First-principles data

LDA predicts that BaSiF6 [R-3m] (remark: doubtful: it includes the strain energy of another functional's geometry) has a ΔH_f of -3.88 eV atom⁻¹. As measured, BaSiF6 (R-3m) has a formation enthalpy of -2894 kJ/mol (298 K).
GFN1-xTB (tight binding) gives an Y_Mo center in 3R-molybdenum disulfide [R3m, No. 160] (on 1 of 12 sublattice sites) (remark: doubtful: it relaxed to a cell whose proportions differ from the given one's by over 8%) a calculated largest energy gap near the Fermi level of 0.345 eV and a calculated highest occupied to lowest unoccupied eigenvalue gap of 0.000 eV.
PBEsol gives a Sc_Hf center in CaY2HfAs4 (calcium yttrium hafnium arsenide) [P2/m, No. 10] (on 1 of 4 sublattice sites) an electronic DOS in a window of about ±0.4 eV centered on the Fermi energy of 0.214 states/eV per atom.
PBEsol predicts that Cs8S2TeSe [C2/m, No. 12] (remark: doubtful: it relaxed to a cell whose proportions differ from the given one's by over 8%) has a polycrystalline longitudinal sound velocity of 2.311 km/s, a shear sound speed (polycrystalline) of 1.151 km/s and a Debye temperature derived from elastic moduli of 106.2 K.
r²SCAN+D3(BJ) gives a neutral I vacancy in H4NI [P4/nmm] (48-atom cell) a M_tot per cell of 1 Bohr magnetons and a highest spin magnetic moment among all atomic sites of 0.017 Bohr magnetons.
MACE-MPA-0+D3(BJ) (machine-learned potential) predicts that In5AsSb4 [I-4, No. 82] has a lowest zone-center optical phonon frequency (negative if imaginary) of 50.26 cm^-1.
N12 predicts that Pd substituting for Co (next to 10 Co and 2 Fe) in FeCo5 [P-62m] (1 in 30) has an electronic DOS in a window of about ±0.4 eV centered on the Fermi energy of 1.302 states/eV per atom, a DOS spin polarization near E_F of -34.78 %, a M_tot per cell of 58.52 Bohr magnetons and a highest spin magnetic moment among all atomic sites of 2.393 Bohr magnetons.
LDA gives the (001) surface plane of Y-Al compound YAl [Cmcm, No. 63] (6.6 Å thin film) an electronic DOS in a window of about ±0.2 eV centered on the Fermi energy of 0.724 states/eV per atom.